First-principles data

According to B3LYP-D4/C-PCM, the second intermediate in the aqueous cleavage of the Si-O bond of Si(CH3)2F-OSiH3 (a cluster model of a low-k organosilicate) by water (3 further explicit waters, in pure water, associative path; at this point: adduct) has a Si–O distance to the leaving group of 1.905 Å.
According to B3LYP-D4/C-PCM, the second transition state in the aqueous cleavage of the Si-O bond of Si(OH)2F-OH by H3PO4 with H3O⁺ (3 further explicit waters, etchant at 1 mol/L, its parts already together, associative path; at this point: H transfer) has a Si–O distance to the leaving group of 1.662 Å and an imaginary-mode frequency νi (magnitude) of 520 cm⁻¹.